diamond (C), substitutional Ru impurity (RuC), charge +1, spin 1/2, about D2d symmetry, nucleus: Ru with 12 C at 1.82 to 2.58 Å, part of the defect and with the most spin by DFT-HSE06 (remark: transition-metal guests' couplings missed their lab check; the orbital term is left out, and may be large) -> principal value of A(¹⁰¹Ru) closest to zero -30.7 MHz, A(¹⁰¹Ru) principal component of intermediate magnitude 71.1 MHz, principal component of the ruthenium-101 hyperfine interaction with the greatest magnitude 71.1 MHz, core-polarization contribution to the ¹⁰¹Ru Fermi-contact hyperfine term 19.6 MHz
tetragonal SrTiO3 (I4/mcm), Ru on Ti's site, charge +2, spin 1, about C1 symmetry, nucleus: Ru with 6 O at 1.86 to 1.97 Å, part of the defect and with the most spin by DFT-HSE06 (remark: transition-metal guests' couplings missed their lab check; some of the distortion may be the host's own; the orbital term is left out, and may be large) -> principal value of A(¹⁰¹Ru) closest to zero 37.2 MHz, A(¹⁰¹Ru) principal component of intermediate magnitude 83.4 MHz, principal component of the ruthenium-101 hyperfine interaction with the greatest magnitude 83.5 MHz, core-polarization contribution to the ¹⁰¹Ru Fermi-contact hyperfine term 20.3 MHz